r2SCAN gives Ti4CO3 in Pm-3m (remark: the magnetic order is undecided) a largest atomic moment of 0.72 μB, a magnetisation of 0.00 T, a size of the spin polarisation at Fermi level of 0.00 % and a lead of parallel spins over the best other order of -4 meV per magnetic atom.

r2SCAN predicts that γ-MnSe has a largest atomic moment of 4.26 μB, a magnetisation of 0.00 T and a lead of parallel spins over the best other order of -122 meV per magnetic atom.

r2SCAN gives cubic Be₄SbO₇ in F4̄3m a largest atomic moment of 0.14 μB, a magnetisation of 0.10 T, a size of the spin polarisation at Fermi level of 100 % and a lead of parallel spins over the best other order of 21 meV per magnetic atom.